DFT results

- orthorhombic WRu2Ir intermetallic in Pmm2, (111)-oriented surface: r²SCAN surface energy σ 3.26 J m-2
- tetragonal cesium thorium iridium germanide CsThIr4Ge4 in P4/nmm, (001)-oriented surface: r²SCAN surface energy σ 0.33 J m-2
- monoclinic TcGa31Sn8Sb16Te7I in Cm, (11-1)-oriented surface: r²SCAN+rVV10 (remark: may be polar) surface energy σ 0.63 J m-2
- alpha-LiGaO2 in R-3m, (10-14) surface: r²SCAN+rVV10 surface energy σ 1.08 J m-2
- tetragonal thorium silver antimonide Th5Ag2Sb in I4/mcm, (213)-oriented surface: r²SCAN+rVV10 surface energy σ 1.29 J m-2
- TlRh3O6 in Cmcm, (001) surface: r²SCAN surface energy σ 0.18 J m-2
- MgPd2As in Pnma, (110) surface: r²SCAN surface energy σ 0.98 J m-2
- V3Mn5Si16 in I4/mmm, (110) surface: r²SCAN surface energy σ 1.65 J m-2
- tetragonal indium gallium sulfide In2Ga4S9 in P-4n2, (110)-oriented surface: r²SCAN+rVV10 (remark: may be polar) surface energy σ 0.54 J m-2
- half-Heusler ScNiSb, (111)-oriented surface, spin-restricted: r²SCAN+rVV10 (remark: may be polar) surface energy σ 1.96 J m-2
- majindeite (Mg2Mo3O8), (0001)-oriented surface: r²SCAN+U (remark: may be polar) surface energy σ 1.36 J m-2
- Sm2Ge2O7 in Fd-3m, (110) surface: r²SCAN (remark: may be polar) surface energy σ 1.46 J m-2